We ran r2SCAN+rVV10 on CsAlTe2 [C2/c] and found that its incompressibility is 22 GPa.

When Ta2FeCoGeSb [I212121, No. 24] is calculated with r2SCAN+rVV10, the incompressibility is 200 GPa.